Computed values

r2SCAN run on Ba₂FeTiO₆ (I4/mmm, No. 139) finished: density = 6.19 g/cm³, energy above competing phases = 60 meV/atom, cohesive energy = 5.82 eV/atom
r²SCAN+rVV10 run on Th₄Ge₃Bi (Cmcm, No. 63) finished: density = 10.20 g/cm³, energy above competing phases = 135 meV/atom, cohesive energy = 5.79 eV/atom, states at Fermi level = 0.48 per eV per atom
r2SCAN run on Lu₃Si₂ (P4/mbm, No. 127) finished: density = 8.92 g/cm³, energy above competing phases = 41 meV/atom, cohesive energy = 5.20 eV/atom, states at Fermi level = 0.72 per eV per atom
r²SCAN+rVV10 run on Sc₃Zr₅N₈ (R3̄m, No. 166) finished: density = 6.22 g/cm³, energy above competing phases = 8 meV/atom, cohesive energy = 7.20 eV/atom, states at Fermi level = 0.24 per eV per atom
r2SCAN run on Li₂BiSbO₆ (P222₁, No. 17) finished: density = 6.35 g/cm³, energy above competing phases = 17 meV/atom, cohesive energy = 4.09 eV/atom
r2SCAN run on Lu₃Al₃Ti₂O₁₂ (Ia3̄d, No. 230) finished: density = 6.65 g/cm³, energy above competing phases = 31 meV/atom, cohesive energy = 6.84 eV/atom
r²SCAN+rVV10 run on TlBa₂F₅ (R3m, No. 160) finished: density = 5.64 g/cm³, cohesive energy = 5.01 eV/atom
r2SCAN run on Ti₄Au₄C₃ (P4/mmm, No. 123) finished: density = 11.28 g/cm³, energy above competing phases = 135 meV/atom, cohesive energy = 5.57 eV/atom, states at Fermi level = 0.35 per eV per atom
r2SCAN run on SrBiCuS₃ (Pnma, No. 62) finished: density = 5.54 g/cm³, cohesive energy = 3.86 eV/atom
r2SCAN run on Y₃ScGa₄O₁₂ (Ia3̄, No. 206) finished: density = 5.48 g/cm³, cohesive energy = 6.13 eV/atom
r2SCAN run on Na₄V₂O₇ (P2₁2₁2₁, No. 19) finished: density = 2.70 g/cm³, energy above competing phases = 7 meV/atom, cohesive energy = 4.99 eV/atom
r²SCAN+rVV10 run on CsNaZr₅Ni₄Cu₂Sn₆ (P3m1, No. 156) finished: density = 6.54 g/cm³, cohesive energy = 4.80 eV/atom, states at Fermi level = 0.24 per eV per atom
r2SCAN run on Zr₅Si₂SbO (Cmcm, No. 63) finished: density = 6.76 g/cm³, energy above competing phases = 51 meV/atom, cohesive energy = 6.13 eV/atom, states at Fermi level = 0.45 per eV per atom
r2SCAN run on CsSiAsTe (C2/c) finished: density = 4.28 g/cm³, cohesive energy = 3.17 eV/atom
r2SCAN run on SrIr2 (Fd-3m) finished: density = 13.73 g/cm³, energy above competing phases = 52 meV/atom, cohesive energy = 5.67 eV/atom, states at Fermi level = 0.63 per eV per atom
r²SCAN+rVV10 run on Ag₂GeS₃ (Pnnm, No. 58) finished: density = 4.92 g/cm³, energy above competing phases = 26 meV/atom, cohesive energy = 3.54 eV/atom; vs measured: Ag2GeS3 (orthorhombic, Cmc21): density = 4.828 g/cm³ (calculated from lattice parameters, X-ray)